O-vacancy defect near the Hf0.5Zr0.5O2(100) (orthorhombic)/SiO2 (amorphous) interface, 5.7 Å into the orthorhombic Hf0.5Zr0.5O2 from interface 2, at a site bonded to 2 Hf + 1 Zr by HISS (remark: one site in one model; shallow levels aren't counted; the defect moves or rebonds away from this site) => stable charge with the Fermi level at the VBM of orthorhombic Hf0.5Zr0.5O2 2 e, stable charge with the Fermi level at the CBM of orthorhombic Hf0.5Zr0.5O2 -2 e